DFT results

According to r²SCAN, YScPt2 in P21/m has a V/N of 20 A^3/atom.